low-quartz SiO2 (0001) surface covered with geminal silanols at 9.7 OH groups per nm², etch step (*O)2SiF(OH) + HF(g) + NH3(g) → (*O)2SiF2 + H2O(g) + NH3(g) (HF replacing OH, with NH3 as the proton's relay), simulation box with 1.44 nm² in-plane area | r²SCAN+rVV10 (remark: this method missed its lab check on barriers; a higher saddle may lie on the way; a lower adsorbed state, with the proton already passed, may exist; a proton is already shared or passed in the adsorbed state; the saddle covers only a later part of the step; the saddle may be that of another motion) | activation barrier (from the adsorbed state): 0.65 eV | overall barrier (largest rise from any state to a later one, desorption included): 1.46 eV
otherwise H-covered Si(110), reaction SiH2Cl2(g) → SiHCl2* + H* (dissociative adsorption) at two bonded surface atoms (bare Si and bare Si), 1.25 nm² cell | HSE06-D3(BJ)//r²SCAN+rVV10 (remark: r2SCAN+rVV10 missed its lab check on barriers) | activation barrier (from the adsorbed state): 0.31 eV | transition-state energy (relative to the separated reactants): -0.26 eV | reverse barrier: 2.32 eV | overall barrier (largest rise from any state to a later one): 0.31 eV